Simulation summary

DD-RSH-CAM predicts that interstitial Ar in In3AlAs4 (space group P-43m) (an ordered alloy) has a shortest Ar–In bond length, q = +2 of 2.81 Å.